Calculated properties

Formula & Symmetry & System & Method & Remark & Voronoi atomic spin population ρ [electrons] \\
\hline
4H-SiC & - & pair made of fluorine at an interstitial site and substitutional aluminum on the silicon site, 4H polytype, charge -1, spin 1/2, on the hexagonal site of Si, about C1 symmetry, nucleus: C with 3 Si at 1.85 to 1.87 Å and 1 Al at 1.94 Å, 3.4 Å from the atom with the most spin & r²SCAN on HSE06 geometries & this charge is never the stable one & 0.036 \\
diamond cubic Si & - & pair made of substitutional indium and substitutional gold, charge +1, spin 1/2, about Cs symmetry, nucleus: Si with 4 Si at 2.35 to 2.36 Å, 3.76 Å from the atom with the most spin & PBEsol on HSE06 geometries & - & 0.019 \\
monoclinic HfO2 & P21/c & Al on Hf's site next to interstitial Li, charge +1, spin 1/2, about C1 symmetry, nucleus: Hf with 7 O at 2.05 to 2.23 Å, 2.2 Å from the atom with the most spin & r²SCAN on HSE06 geometries & - & -0.014 \\